When TaNb2CO2 [No. 8] (in the TaNb2CN2 lattice) is calculated with AM05, the electronic density of states near the Fermi level (within about 0.2 eV) is 0.496 states/eV per atom. When W7Cr [No. 12] is calculated with DFT-r2SCAN, the electronic density of states near the Fermi level (within about 0.2 eV) is 0.451 states/eV per atom. When In2SbBr [No. 187] is calculated with rev-vdW-DF2, the electronic density of states near the Fermi level (within about 0.2 eV) is 0.301 states/eV per atom. We ran DFT-PBE on a sheet of HfTe2 (both in-plane lattice constants changed by +1%) and found that its electronic density of states near the Fermi level (within about 0.2 eV) is 0.199 states/eV per atom, its strain energy is 1.381 meV/atom and its mean normal membrane stress (tension positive) is 0.559 N/m.